With HSE06, we obtain for orthorhombic CrNi3Mo4B4 [Aem2, no. 39] (remark: doubtful: it includes the strain energy of another functional's geometry) a formation energy of -0.10 eV/atom.
With r²SCAN, we obtain for tetragonal Ca4Mg5Sc [P4/mmm, no. 123] a formation energy of -0.06 eV/atom.
With r²SCAN, we obtain for monoclinic Bi3GaO6 [P2_1/c, no. 14] a formation energy of -1.38 eV/atom.
Calculations on tetragonal RuCuAl3 [I4mm, no. 107] with PET-OMat-S (machine-learned potential) yield a formation energy of -0.43 eV/atom.
Calculations on monoclinic In5N2AsSb2 [Cm, no. 8] with PET-MAD-S 1.6 (machine-learned potential) yield a formation energy of -0.04 eV/atom.
With PBEsol, we obtain for rhombohedral Gd7RuI12 [R-3, no. 148] a formation energy of -1.46 eV/atom.
Calculations on tetragonal HfZr2SnO8 [P-42m, no. 111] with PBEsol yield a formation energy of -3.07 eV/atom.
With SevenNet-l3i5 (machine-learned potential), we obtain for tetragonal cupric oxide [I4/m, no. 87] a formation energy of -0.50 eV/atom. Measurements on CuO (C2/c) find a formation enthalpy of -37.1 kcal/mol (298 K).